Simulation summary

At the r2SCAN meta-GGA level, Mn5GeB2 [I4/mcm, No. 140] shows an elongation of the equilibrium shape of 1, a flatness of the equilibrium shape of 1.159, a share of the equilibrium shape on its main form of face of 34 %, a mean surface energy of the equilibrium shape of 1.91 J/m², a formation energy of a 5 nm particle of -0.100 eV per atom and a sphericity of the equilibrium shape of 0.97.
At the r2SCAN+rVV10 level, Ca2Mg3Al [R-3m, No. 166] shows an elongation of the equilibrium shape of 1.01, a flatness of the equilibrium shape of 1, a mean surface energy of the equilibrium shape of 0.874 J/m², a formation energy of a 5 nm particle of 0.014 eV per atom and a sphericity of the equilibrium shape of 0.97.
At the r2SCAN+U level, hexagonal perovskite BaNiO3 shows an elongation of the equilibrium shape of 2.43, a flatness of the equilibrium shape of 1, a share of the equilibrium shape on its main form of face of 71 %, a mean surface energy of the equilibrium shape of 0.89 J/m², a formation energy of a 5 nm particle of -1.771 eV per atom and a sphericity of the equilibrium shape of 0.849.
At the r2SCAN meta-GGA level, HfMn6Ga2Sn4 [P6/mmm, No. 191] shows an elongation of the equilibrium shape of 1, a flatness of the equilibrium shape of 1.15, a share of the equilibrium shape on its main form of face of 27 %, a mean surface energy of the equilibrium shape of 1.04 J/m², a formation energy of a 5 nm particle of -0.007 eV per atom and a sphericity of the equilibrium shape of 0.94.
According to r2SCAN meta-GGA, MnCo2Ga3 [P4/mmm, No. 123] has an elongation of the equilibrium shape of 1, a flatness of the equilibrium shape of 1.04, a mean surface energy of the equilibrium shape of 1.387 J/m², a formation energy of a 5 nm particle of -0.034 eV per atom and a sphericity of the equilibrium shape of 0.91.
According to r2SCAN meta-GGA, YIr3B2 [P6/mmm, No. 191] has an elongation of the equilibrium shape of 1, a flatness of the equilibrium shape of 1.186, a share of the equilibrium shape on its main form of face of 28 %, a mean surface energy of the equilibrium shape of 2.04 J/m², a formation energy of a 5 nm particle of -0.542 eV per atom and a sphericity of the equilibrium shape of 0.96.
According to r2SCAN meta-GGA, Pt2Cu [Pnma] has an elongation of the equilibrium shape of 1.07, a flatness of the equilibrium shape of 1.07, a share of the equilibrium shape on its main form of face of 33 %, a mean surface energy of the equilibrium shape of 1.75 J/m², a formation energy of a 5 nm particle of 0.074 eV per atom and a sphericity of the equilibrium shape of 0.92.
At the r2SCAN meta-GGA level, TiNb5C4 [C2/m] shows an elongation of the equilibrium shape of 1.01, a flatness of the equilibrium shape of 1.039, a share of the equilibrium shape on its main form of face of 46 %, a mean surface energy of the equilibrium shape of 2.30 J/m², a formation energy of a 5 nm particle of -0.401 eV per atom and a sphericity of the equilibrium shape of 0.87.
According to r2SCAN meta-GGA, Zr3RuO [Cmcm, No. 63] has an elongation of the equilibrium shape of 1.02, a flatness of the equilibrium shape of 1.2, a share of the equilibrium shape on its main form of face of 24 %, a mean surface energy of the equilibrium shape of 1.75 J/m², a formation energy of a 5 nm particle of -1.195 eV per atom and a sphericity of the equilibrium shape of 0.94.
According to r2SCAN+rVV10, BaPtIn6 [P4/mmm, No. 123] has an elongation of the equilibrium shape of 1, a flatness of the equilibrium shape of 1.07, a share of the equilibrium shape on its main form of face of 37 %, a mean surface energy of the equilibrium shape of 0.85 J/m², a formation energy of a 5 nm particle of -0.355 eV per atom and a sphericity of the equilibrium shape of 0.96.
According to r2SCAN meta-GGA, Cr2SiO4 [Fddd, No. 70] has an elongation of the equilibrium shape of 1.08, a flatness of the equilibrium shape of 1.36, a share of the equilibrium shape on its main form of face of 77 %, a mean surface energy of the equilibrium shape of 0.90 J/m², a formation energy of a 5 nm particle of -2.259 eV per atom and a sphericity of the equilibrium shape of 0.88.
According to r2SCAN+rVV10, Sc3AlO [Pm-3m, No. 221] has an elongation of the equilibrium shape of 1, a flatness of the equilibrium shape of 1, a share of the equilibrium shape on its main form of face of 47 %, a mean surface energy of the equilibrium shape of 1.574 J/m², a formation energy of a 5 nm particle of -1.388 eV per atom and a sphericity of the equilibrium shape of 0.94.